Calculated properties

Within transition-state theory on HSE06-D3(BJ)//r2SCAN+rVV10, the etch step (*NH)SiF(CH3)2 + HF(g) → *NH2 + SiF2(CH3)2(g) (HF breaking the last Si-N back bond) on α-cristobalite SiO2(101) at a single-silanol coverage of 4.9 groups/nm² (1.63 nm² cell) (remark: r2SCAN+rVV10 missed its lab check on barriers) is found to have a log10 of the reaction rate per free site in s⁻¹ from the gas phase at 1 Torr and 25 °C of -2.0, a log10 of the reaction rate per free site in s⁻¹ from the gas phase at 1 Torr and 250 °C of 0.0, a log10 of the reaction rate per free site in s⁻¹ from the gas phase at 1 Torr and 600 °C of 1.2, a log10 of the rate constant in s⁻¹ for reaction from the adsorbed state at 25 °C of 2.5, a log10 of the rate constant in s⁻¹ for reaction from the adsorbed state at 250 °C of 6.6 and a log10 of the rate constant in s⁻¹ for reaction from the adsorbed state at 600 °C of 8.8.